First-principles data

Calculations on a surface Ti atom (bonded to 5 N, and to C of the adsorbate; 0.1 Å below the adsorbate-free surface's top heavy atom) beside reacted SiMe3Cl (split into C3H9Si (on N and Ti) and Cl (on Ti)) on bare TiN(100) (coverage 0.86 per nm²) with RPBE ΔSCF on r²SCAN+rVV10 geometries (remark: its lab check passed, but had no case like this; its calibration, in a metal, may not carry over; other products may be lower) yield a core-level Ti 2p3/2 binding energy (from the Fermi level, calibrated to one measured line) of 454.72 eV.
Calculations on a surface Ti atom (bonded to H and 8 Si, and to Ge of the adsorbate; level with the adsorbate-free surface's top heavy atom) beside reacted GeH4 (split into GeH3 (on Si and Ti) and H (on Si and Ti)) on clean C54 TiSi₂(001) surface (coverage 0.64 per nm²) with RPBE ΔSCF on r²SCAN+rVV10 geometries (remark: its lab check passed, but had no case like this; the thin slab distorts; the surface is metastable, as it has a lower form; its calibration, in a metal, may not carry over; other products may be lower) yield a core-level Ti 2p3/2 binding energy (from the Fermi level, calibrated to one measured line) of 453.73 eV.